Task: estimate the HSE06 on r²SCAN geometries result for ZnO (P63mc) with As on 2.78% of the Zn sites (1.2×10²¹ cm⁻³) (periodic array of neutral dopants, at the undoped r2SCAN lattice, site symmetry m, no spin-orbit coupling) (remark: not checked against measurements; another form is close in energy, and other methods may prefer it; one dopant per cell can't show mixed charge states).
Answer: free-electron density normalized to the dopant density (n/N$_{dop}$) 1

Q: What does RPBE give for a Si dangling bond (backed by two Si and one Ge, a centre of the Pb family) near the interface of SiO2 on Si0.75Ge0.25(001) strained to Si (0.9 Å into the Si0.75Ge0.25 from interface 1, total charge 0, reaction: Si-H + NH3 → Si-NH2 + H2) (remark: one path at one site in one model; not checked against measurements)?
A: The energy of the reaction's starting structure, taking the isolated uncharged passivated site plus NH$_3$ in vacuum as zero is 0.67 eV, the transition state (TS) energy with the non-interacting neutral passivated defect and NH$_3$ gas molecule as the reference is 1.96 eV and the E$_{final}$ − [E(isolated neutral passivated site) + E(NH$_3$, gas)] is 0.82 eV.

Q: What does r²SCAN+rVV10 on r²SCAN geometries give for the recoil ejection of GeF2 from the surface of germanium (100) (clean p(2×2) asymmetric-dimer starting surface, HF uptake 6.3 nm⁻²) (kick along the outward normal to the group GeF2 as a whole, which has 2 Ge-Ge bonds to the surface and whose Ge lies 3.38 Å below the highest atom, 1.28 nm² cell at 0 K) (remark: the same calculation in r2SCAN missed its lab check on differences between elements' cohesive energies)?
A: The single-point removal energy of neutral GeF$_2$ with no geometry optimization is 2.99 eV.

Q: What does binary-encounter-Bethe (BEB) theory on G0W0 levels//ωB97X-D3(BJ) give for gaseous RhCp(NCMe) (name: (acetonitrile)(cyclopentadienyl)rhodium) (remark: not checked against measurements)?
A: The total EI cross section (50 eV) is 24.8 Å², the total EI cross section (70 eV) is 26.1 Å², the total EI cross section (100 eV) is 25.4 Å², the total EI cross section (200 eV) is 20.3 Å², the total EI cross section (500 eV) is 12.0 Å² and the total EI cross section (1000 eV) is 7.30 Å².

Task: estimate the r²SCAN on r²SCAN+rVV10 geometries result for a surface O atom (bonded to Si, and to Cu of the adsorbate; 0.4 Å below the adsorbate-free surface's top heavy atom) beside the adsorbed product of the step O-Cu(hfac)* + HCOOH → O-Cu(O2CH)* + Hhfac (earlier: Cu(hfac)2 binds at O-H and loses hfac as Hhfac) on (101)-oriented α-cristobalite SiO$_2$ with a single-silanol surface concentration of 4.9 × 10¹⁴ cm⁻² (coverage 0.61 per nm²) (remark: the product may have lower forms).
Answer: ground-state QTAIM charge of O -1.44 e and QTAIM charge of O in the presence of the core hole, including the hole's charge -0.83 e

Task: estimate the r²SCAN result for an ordered alloy with Se substituting for 1 of 8 As atoms in GaAs (gallium(III) arsenide) [No. 216] (neutral Ga8As7Se cell of symmetry F-43m, in tension along [111], other stresses relaxed).
Answer: E$_{strain}$ at tensile strain ε = 13.2% 105.4 meV per atom, E$_{strain}$ at tensile strain ε = 13.8% 112.7 meV per atom, E$_{strain}$ at tensile strain ε = 14.4% 121.3 meV per atom and E$_{strain}$ at tensile strain ε = 15% 129.6 meV per atom

Q: What does r²SCAN give for P6_3mc GaN with a substitutional B_Ga concentration of 6.1×10²⁰ cm⁻³ (1.39% of Ga sites) (periodic array of neutral dopants, at the undoped r2SCAN lattice, no spin-orbit coupling) (remark: not checked against measurements)?
A: The impurity potential seen by electrons 0.65 eV from E$_C$ at a crystal momentum transfer of 0.40 Å⁻¹ (rms matrix element × V$_{cell}$) is 34 eV Å³.

Q: What does r²SCAN-D4//ωB97X-D3(BJ) give for the gas-phase oxidative addition of CH$_3$CH$_2$I to the N,N'-dimethylacetamidinate complex Rh(Me-amd)(CO), forming Rh(Me-amd)(C$_2$H$_5$)I(CO) (Me-amd: N,N'-dimethylacetamidinate) (remark: the same calculation in ωB97M-V missed its lab check on transition metals' reaction enthalpies)?
A: The Δ$_r$H(298 K) is -202.9 kJ mol⁻¹.

Q: What does r²SCAN+rVV10 on rescaled r²SCAN geometries give for O bound to the Al vacancy in V$_2$AlC (vanadium aluminium carbide) [No. 194] (O next to 2 Al and 2 V, including the vacancy's formation, O taken from O2 gas, removed Al referred to the pure element) (remark: not checked against measurements)?
A: The solution energy without ZPE correction is -0.72 eV and the energy of solution corrected for zero-point vibrations using r2SCAN frequencies is -0.69 eV.

Q: What does HSE give for the (Y$_\text{La}$ + Y$_\text{La}$) complex in hexagonal lanthanum(III) oxide [No. 164] (charge -1, spin 1/2, about C1 symmetry, nucleus: Y with 7 O at 2.23 to 2.78 Å, part of the defect, 7.2 Å from the atom with the most spin) (remark: the defect's images may have set the spin's place; the isotropic part lacks core polarization)?
A: The ⁸⁹Y hyperfine A-tensor eigenvalue of smallest magnitude is 0.10 MHz, the ⁸⁹Y principal hyperfine coupling constant (intermediate in magnitude) is 0.11 MHz and the ⁸⁹Y HFC principal value (largest in magnitude) is 0.15 MHz.

Q: What does rev-vdW-DF2 give for the decomposition of surface-bound CH$_3$CH$_2$I to surface-bound CH$_3$CHI and H on Rh(111) with 6.0 coadsorbed Cl atoms per nm² (1.01 nm² cell) (remark: this method missed its lab check on clean surfaces' barriers)?
A: The energy barrier for the surface reaction from the adsorbed initial state is 0.97 eV and the E$_a$,rev (from separately adsorbed products) is 0.68 eV.

Task: estimate the r²SCAN on r²SCAN+rVV10 geometries result for a surface W atom (bonded to 2 O and 10 W, and to N of the adsorbate; 1.1 Å below the adsorbate-free surface's top heavy atom) beside the adsorbed product of the step SiMe3(NMe2) → SiMe3* + NMe2* on W(110) with one threefold-site O atom per two top-layer W atoms (2×1 periodicity) (coverage 0.88 per nm²) (remark: the product may have lower forms).
Answer: ground-state QTAIM charge of W 0.87 e and QTAIM charge of W in the presence of the core hole, including the hole's charge 0.31 e

Task: estimate the r²SCAN + a Boltzmann size-effect model result for Rh$_3$Li [No. 44] ((111) top surface, current in that plane and perpendicular to [10-1], single crystal with fully diffuse surfaces) (remark: not checked against measurements; its bulk resistivity comes from a calculation that missed its lab check).
Answer: square-wire resistivity at 295 K and 5 nm linewidth 35.6 μΩ·cm, square-wire resistivity at 295 K and 10 nm linewidth 26.6 μΩ·cm and square-wire resistivity at 295 K and 20 nm linewidth 22.1 μΩ·cm

Q: What does ωB97M-V//ωB97X-D3(BJ) give for the pre-reaction adduct of NiCl2 and (CH3)2NNH2 on the gas-phase protolysis path yielding Ni(CH3N(CH3)NH)Cl + HCl (2S+1 = 3) (remark: not checked against measurements)?
A: The enthalpy change from the free reactants at 298 K is -136.3 kJ mol⁻¹.

Task: estimate the r²SCAN result for an In atom (bonded to 6 O; 3.56 Å from the defect) at interstitial H (charge -1; as a hydroxyl; nearest metals Zn at 2.6 Å, Zn at 2.6 Å, Zn at 2.6 Å, Ga at 2.6 Å and Zn at 2.8 Å) in amorphous In-Ga-Zn-O (In:Ga:Zn = 1:3:6) (remark: not checked against measurements; a learned potential made the glass; it may ionize in a larger cell; metals trap two of the electrons, and in HSE06 such forms are almost never as stable as charge +1; includes a lasting rearrangement of the glass; without the cell's charged background, about 0.2 eV higher per unit of positive charge; with the core hole its sign may differ).
Answer: initial-state contribution to the In 1s binding energy shift from the average over In atoms in the defect-free film -0.30 eV and initial-state In 1s core-level binding energy shift relative to the same atom in the defect-free structure -0.04 eV

Task: estimate the HSE06 on r²SCAN geometries result for an O atom (bonded to 3 In; 3.53 Å from the defect) at interstitial H (charge -1; as H on metal; nearest metals In at 1.9 Å, In at 2.0 Å, In at 2.8 Å, In at 3.0 Å and In at 3.3 Å) in In$_2$O$_3$ (amorphous) (remark: such values missed their lab check; a learned potential made the glass; usually not the lowest form at this charge).
Answer: ¹⁷O C_Q 5.35 MHz

Task: estimate the r²SCAN on r²SCAN+rVV10 geometries result for a (10$\bar{1}$0)-cut slab of B4 (wurtzite, P63mc) ZnO with 6 cationic layers and vacuum on both sides (2×1 cell, bare, doped with 1 Mg for Zn per 34 Å² cell, dopants in the middle layers) (remark: not checked against measurements).
Answer: solution energy (taking up rock-salt MgO and giving off wurtzite ZnO) 0.197 eV per Mg and absolute difference in vacuum-level step between the doped and undoped films 0.00 eV

Task: estimate the r²SCAN result for one additional S atom incorporated in an amorphous TiSi matrix (in one cell, at the highest saddle of the easiest endless path, with nearby atoms Ti 2.26, Si 2.29, Ti 2.33, Ti 2.39, Ti 2.51, Ti 2.83 Å away, without zero-point energy) (remark: not checked against measurements; for H in metallic glasses such barriers are mostly above the measured ones; a learned potential made the glass).
Answer: per-atom permeation barrier with respect to gaseous triplet S$_2$ 0.64 eV

Task: estimate the HSE06 at r²SCAN's lattice result for the (V$_\text{As}$ + H$_\text{i}$) complex in CuAu-type GaInAs$_2$ (In and Ga in alternate (001) planes (the real alloy is mostly random), charge +2, C2v symmetry, local vibrational mode: the 2nd highest of 3, a bend or wag of H across its bonds to In and In) (remark: the structure may be metastable in r2SCAN).
Answer: harmonic mode frequency ω (64-site supercell, Brillouin zone sampled at one point) 701 cm-1

Task: estimate the PBEsol ΔSCF on r²SCAN+rVV10 geometries result for a C atom (in C12H31MoN4; bonded to N and 3 C; one of 2 alike) of reacted Mo(NtBu)2(NMe2)2 (turned into C12H31MoN4 (with H from the slab, on O)) on a-Al$_2$O$_3$ (7.2 OH/nm²) (coverage 0.45 per nm²) (remark: not checked against measurements; one small patch, and a learned potential made the glass; the surface is metastable, as it has a lower form; other products may be lower).
Answer: core-level C 1s binding-energy shift (relative to C bonded to N and 3 C in gaseous Mo(NtBu)2(NMe2)2) 0.44 eV

Task: estimate the PBE0-D3(BJ)/SMD//B3LYP-D4 with no outer waters result for the reaction of [Mo(OH)$_4$(H$_2$O)$_2$] with C$_2$H$_5$NO$_2$ in water to give [Mo(C$_2$H$_4$NO$_2$)(OH)$_3$(H$_2$O)] and 2 H$_2$O (ligand, in any protonation state: glycinate) (remark: not checked against measurements, and ωB97M-V/SMD's mean absolute error on binding constants is 9.3 log units).
Answer: decadic logarithm of K$_{eq}$ at 25 °C 9.5

Task: estimate the HSE result for O interstitial in the interfacial region of Al$_2$O$_3$ on Ga-terminated (001) GaAs (0.5 Å into the GaAs from interface 2, the lower cation-terminated (001) face of GaAs against Al2O3, bonded to 1 As + 1 Ga at charge 0, bonded to 1 Al + 2 Ga at charge -2) (remark: one site in one model; one charge is only metastable; its depth differs with its charge; this method missed its lab check).
Answer: 0/-1 trap level above the GaAs valence band edge 1.79 eV, energy from the 0/-1 defect transition level up to the GaAs CBM -0.54 eV, Fermi level above the amorphous Al$_2$O$_3$ VBM at which charge states 0 and -1 have equal formation energy 4.55 eV and (0/-1) charge transition level below the CBM of amorphous Al$_2$O$_3$ 0.88 eV

Q: What does HSE give for H interstitial in the interfacial region of Al$_2$O$_3$ on In-terminated (001) InP (0.7 Å into the amorphous Al2O3 from interface 2, the lower cation-terminated (001) face of InP against Al2O3, bonded to 1 O at charge +1, bonded to 1 In at charge -1) (remark: one site in one model; the H stays a proton, with its electrons on the stack's own atoms; this method missed its lab check)?
A: The 115In isotropic hyperfine interaction at the main spin-bearing atom, charge state 0 is 7369.3 MHz.

Q: What does harmonic transition-state theory on RPBE//rev-vdW-DF2 give for the reaction Mo(CH2CHCH2)Cp(CO)2* → MoCp(CO)2* + CH2CHCH2* on Mo(321) precovered with 10.8 NH per nm² (1.67 nm² cell) (remark: only an estimate, as no saddle converged; may be too fast, as any rise to the separated fragments isn't counted)?
A: The common logarithm of the reaction probability per surface collision from the gas phase at 300 °C, layer blocking not included is -27.3.